DFT results

orthorhombic Cr<sub>3</sub>CAs (No. 63)
functional: DFT (r2SCAN)
volume: 13 Å^3/atom

tetragonal ordered W<sub>0.5</sub>Mo<sub>0.5</sub>F<sub>3</sub> (No. 123)
functional: r2SCAN+U
ΔE<sub>f</sub>: -2.6 eV/atom

triclinic TaSbO<sub>3</sub> (No. 2)
functional: r2SCAN+D4
density ρ: 6.34 g/cm³
formation energy with respect to competing phases: 157 meV atom⁻¹

cubic Be<sub>4</sub>CoLi (No. 216)
functional: DFT (r2SCAN)
density ρ: 3.15 g/cm³
formation energy with respect to competing phases: 152 meV atom⁻¹
cohesive energy: 3.58 eV/atom
total density of states (TDOS) at E<sub>F</sub>: 0.45 per eV per atom

Sr4MnO5 (R-3m)
functional: r2SCAN+U
net magnetic moment μ: 0.0 μB per atom

Os2Rh2Ir (R-3m)
functional: DFT (r2SCAN)
shear modulus of elasticity: 200 GPa
Young modulus: 505 GPa

tetragonal yttrium oxyiodide (No. 129)
functional: DFT (PBE)
volume: 27 Å^3/atom

orthorhombic AlNa<sub>3</sub>P<sub>2</sub> (No. 72)
functional: DFT (PBE)
net magnetic moment μ: 0.0 μB per atom

tetragonal Ir<sub>2</sub>NiRe<sub>2</sub> (No. 139)
functional: DFT (r2SCAN)
remark: the magnetic order is undecided
maximum local moment m<sub>max</sub>: 0.70 μ_B
magnetisation μ<sub>0M</sub>: 0.00 T
modulus of the electron spin polarization P(E<sub>F</sub>): 0.0 %
energy gain of the FM state over the most stable alternative spin configuration: -3 meV per magnetic atom

tetragonal Hg<sub>2</sub>GeS<sub>4</sub> (No. 82)
functional: r2SCAN+rVV10
remark: the crystal is unstable
exothermicity of the O<sub>2</sub> uptake reaction: 4.55 eV per molecule

orthorhombic K<sub>2</sub>As<sub>3</sub> (No. 69)
functional: r2SCAN+rVV10
ΔE<sub>f</sub>: -0.5 eV/atom

orthorhombic Fe<sub>2</sub>PrB<sub>6</sub> (No. 71)
functional: DFT (PBE)
compression modulus: 235 GPa

tetragonal V<sub>2</sub>CaAs<sub>2</sub> (No. 139)
functional: DFT (r2SCAN)
net magnetic moment μ: 0.0 μB per atom

Ca3AlN3 (Cmcm), no spin
functional: DFT (r2SCAN)
volume: 16 Å^3/atom

orthorhombic IrPtO<sub>4</sub> (No. 65)
functional: DFT (r2SCAN)
remark: the magnetic order is undecided
net magnetic moment μ: 0.0 μB per atom

monoclinic TaMnO<sub>2</sub>N (No. 9)
functional: DFT (r2SCAN)
density ρ: 8.13 g/cm³
formation energy with respect to competing phases: 57 meV atom⁻¹
cohesive energy: 6.38 eV/atom

triclinic H<sub>7</sub>O<sub>17</sub>K<sub>3</sub>S<sub>4</sub> (No. 1)
functional: r2SCAN+rVV10
density ρ: 2.32 g/cm³
formation energy with respect to competing phases: 9 meV atom⁻¹
cohesive energy: 4.11 eV/atom

tetragonal TiLi<sub>2</sub>GeO<sub>5</sub> (No. 129)
functional: hybrid DFT (HSE06)
volume: 11 Å^3/atom

monoclinic BiNa<sub>2</sub>KF<sub>6</sub> (No. 7)
functional: r2SCAN+rVV10
net magnetic moment μ: 0.0 μB per atom

Cs2LiYF6 (Fm-3m), share: 45
functional: PBE0 with 45% exact exchange
PBE0 bandgap (45% HF exchange): 12.78 eV

monoclinic Zn<sub>3</sub>Cs<sub>2</sub>TeS<sub>3</sub> (No. 5)
functional: r2SCAN+rVV10
net magnetic moment μ: 0.0 μB per atom

Cu2FeSnSe4 (I-42m)
functional: DFT (r2SCAN)
density ρ: 5.57 g/cm³
formation energy with respect to competing phases: 15 meV atom⁻¹
cohesive energy: 3.59 eV/atom
experiment: density 5.63 g/cm³ (tetragonal, X-ray density)

thortveitite-type manganous pyrophosphate
functional: r2SCAN+U
density ρ: 3.72 g/cm³
formation energy with respect to competing phases: -30 meV atom⁻¹
experiment: density 3.707 g/cm³ (298 K)

L12 ZnPt<sub>3</sub>
functional: DFT (PBE)
compression modulus: 213 GPa